First-principles data

We ran PBE on tetragonal ZrVC (P4/nmm) and found that its density is 6.26 g/cm³, its cohesive energy is 7.01 eV/atom and its states at Fermi level is 0.87 per eV per atom.
We ran r2SCAN on hexagonal Zr6FeSb2 (P-62m) and found that its energy given off on taking up H2 is 1.80 eV per molecule and its mass that the first step takes up as H2 is 0.36 %.
When K2NiP2 (Pnma) is calculated with r2SCAN, the density is 2.71 g/cm³, the energy above competing phases is 92 meV/atom and the cohesive energy is 3.12 eV/atom.
When orthorhombic YGe3 (Cmcm) is calculated with PBE, the density is 6.08 g/cm³, the energy above competing phases is 17 meV/atom, the cohesive energy is 4.31 eV/atom and the states at Fermi level is 0.33 per eV per atom.